Simulation summary

Crystal, Symmetry, Case, Theory, Theoretical VBM–CBM gap [eV], measured
ZrS2, P63mc, -0.5% biaxial strain in the (0001) plane, DSH, 2.01, "unstrained ZrS2 (1T, P-3m1): band gap 1.68 eV"
Pb2SnO4, Pmc21, -, MS2, 0.59, -
Hg4Mg3Se2Te5, R3m, under an applied pressure of 6 GPa, HSE06 hybrid DFT, 0.79, -
S, P21/c, under biaxial strain of +2% in the (010) plane, revM06, 4.99, unstrained S (Fddd): band gap 2.6 eV (300 K)
Ru3Ti, Pm-3m, -, HSE06 hybrid DFT, 0.00, -
Ir2MoHg, P4/mmm, -, GW (G0W0@PBEsol), 0.00, -
IrCo5Al2, Amm2, -, r2SCAN meta-GGA, 0.00, -
VHf6Sb2, P-62m, under an applied pressure of 3 GPa, r2SCAN meta-GGA, 0.00, -
Ga6As3P2Sb, Cm, uniaxial strain ε = +3% along [001], GGA-PBEsol, 0.00, -
Al2CuAg2, I4/mmm, in the Ag2CuIn2 lattice, HISS, 0.00, -
Sr2OTe, P4/nmm, under an applied pressure of 6 GPa, r2SCAN meta-GGA, 2.11, -
Hf2GeSiO8, I-4, +0.5% biaxial strain in the (001) plane, HSE06@PBE, 6.52, -
C22H12Se4, P-1, -, DD-RSH-CAM, 2.98, -
AlAg2AuSc4, R-3m, in the Sc4AuAg2In lattice, r2SCAN+SOC, 0.00, -
Zr3Rh, Pm-3n, -, HSE06 hybrid DFT, 0.00, "Zr3Rh (phase not stated): band gap 0 eV (a metal, no gap)"
C6H8As2, P21/c, under an applied pressure of 8 GPa, HISS+SOC, 1.67, -
MnN, I4/mmm, "+2% biaxial strain in the (001) plane, other dimensions held", r2SCAN meta-GGA, 0.00, -
Al2CS, I-42d, -, MS2, 1.99, -
Ga2Al4AsBi5, P3m1, -, GGA-PBEsol, 0.00, -
In7P5As2, I-4m2, under biaxial strain of +1.5% in the (100) plane, SCAN+rVV10, 0.34, -
ordered Ta0.5Nb0.5S2, P-3m1, under biaxial strain of +2% in the (0001) plane, HSE06+D3(BJ), 0.00, -
ordered PtS1.5Te0.5, P-1, -, OFR2, 0.33, -
Fe2P-type Pt2Ge, -, -, DFT-LDA, 0.00, -
ordered PbS0.5Te0.5, P-1, -, HSE06 hybrid DFT, 1.05, -